{"compound": "Cu2 O4 Sc1", "space_group": "C2/c", "system": "Y(Sc) center, 1 out of 4", "method": "GAM", "degree of spin polarisation around E_F [%]": 26.18, "total spin magnetic moment of the cell [μB]": 3.361, "largest local spin magnetic moment μ_spin [μB]": 0.342}
{"compound": "Co1 Ir2 Ru1", "space_group": "I-4m2", "system": "Pt(Ru) center, 12.5% Pt substitution", "method": "r2SCAN", "degree of spin polarisation around E_F [%]": -6.40, "total spin magnetic moment of the cell [μB]": 20.87, "largest local spin magnetic moment μ_spin [μB]": 1.995}
{"compound": "Br2 I1 Ti1", "space_group": "Cmcm", "method": "LDA", "remark": "doubtful", "degree of spin polarisation around E_F [%]": 14.01}
{"compound": "(11-20)-oriented Co4 Ga3 Zn1 surface", "space_group": "R-3m", "system": "4.0 Å slab", "method": "HSE06", "degree of spin polarisation around E_F [%]": 21.06, "largest local spin magnetic moment μ_spin [μB]": 1.981}
{"compound": "A15 Ti3Au", "system": "Er(Ti) center, 1 out of 24", "method": "SCAN+rVV10", "degree of spin polarisation around E_F [%]": -1.86, "total spin magnetic moment of the cell [μB]": 3.163, "largest local spin magnetic moment μ_spin [μB]": 3.065}
{"compound": "Pd6 Ta1 V1", "space_group": "P4/mmm", "system": "Ti(V) center, 1 out of 4", "method": "PBEsol", "remark": "doubtful: the average over energy may be far from the value at the Fermi level itself, and can even change the other way", "degree of spin polarisation around E_F [%]": 66.90}
{"compound": "GdNiAl4Ge2", "space_group": "R-3m", "method": "PBEsol", "remark": "doubtful", "degree of spin polarisation around E_F [%]": -9.24}
{"compound": "(101)-oriented Mn1 P1 Rb1 surface", "space_group": "P4/nmm", "system": "14.5 Å slab", "method": "HSE12s", "remark": "doubtful", "degree of spin polarisation around E_F [%]": 8.13}